* Hf2SSe3 in C2/m, No. 12: PET-OMat-S+D3(BJ) (machine-learned potential) polycrystalline shear modulus in the Voigt-Reuss-Hill approximation 28.05 GPa, polycrystalline Young's modulus (Hill) 67.75 GPa
* TiSn3O8 in C222, No. 21: MACE-MPA-0 (machine-learned potential) polycrystalline shear modulus in the Voigt-Reuss-Hill approximation 49.76 GPa, polycrystalline Young's modulus (Hill) 133.6 GPa, ΔH_mix relative to SnO2 (I41/amd) and TiO2 (I41/amd) 14.59 meV atom⁻¹, Hill-averaged Poisson ratio 0.343, v_L (polycrystal) 6.178 km/s, v_t (polycrystal) 3.023 km/s
* W2MoS3O6 in Cmmm: PET-MAD-S 1.6 (machine-learned potential) polycrystalline shear modulus in the Voigt-Reuss-Hill approximation 76.84 GPa, polycrystalline Young's modulus (Hill) 191.2 GPa, highest Γ-point phonon frequency of the simulation cell 804.8 cm^-1
* In5P4As in R3m, No. 160: GFN1-xTB (tight binding) polycrystalline shear modulus in the Voigt-Reuss-Hill approximation 22.42 GPa, polycrystalline Young's modulus (Hill) 60.27 GPa, stiffness matrix element C11 99.11 GPa, stiffness matrix element C12 49.77 GPa, stiffness matrix element C13 44.40 GPa, stiffness matrix element C33 105.2 GPa
* Ga6As5N in P31m, No. 157: PET-MAD-S 1.6 (machine-learned potential) polycrystalline shear modulus in the Voigt-Reuss-Hill approximation 47.09 GPa, polycrystalline Young's modulus (Hill) 117.0 GPa, highest Γ-point phonon frequency of the simulation cell 513.3 cm^-1, ΔH_mix relative to GaN (P63mc) and GaAs (P63mc) 101.4 meV atom⁻¹, Hill-averaged Poisson ratio 0.243, theoretical Vickers hardness (H_v, empirical model) 7.111 GPa
* La3Al2GaO9 in P-3m1, No. 164: SevenNet-l3i5 (machine-learned potential) polycrystalline shear modulus in the Voigt-Reuss-Hill approximation 106.6 GPa, polycrystalline Young's modulus (Hill) 269.1 GPa, highest Γ-point phonon frequency of the simulation cell 750.4 cm^-1, ΔH_mix relative to LaAlO3 (Pm-3m) and LaGaO3 (Pm-3m) 0.606 meV atom⁻¹, Hill-averaged Poisson ratio 0.262, v_L (polycrystal) 7.042 km/s
* K2AlF5 in P4/mmm, No. 123: PBE polycrystalline shear modulus in the Voigt-Reuss-Hill approximation 18.02 GPa, polycrystalline Young's modulus (Hill) 45.67 GPa, stiffness matrix element C11 56.95 GPa, stiffness matrix element C12 6.79 GPa, stiffness matrix element C13 19.48 GPa, stiffness matrix element C33 110.2 GPa
* VW2 in Fmmm, No. 69: PET-OMAD-S (machine-learned potential) polycrystalline shear modulus in the Voigt-Reuss-Hill approximation 96.48 GPa, polycrystalline Young's modulus (Hill) 257.0 GPa, Hill-averaged Poisson ratio 0.332, v_L (polycrystal) 4.957 km/s, v_t (polycrystal) 2.487 km/s, Θ_D (elastic) 337.8 K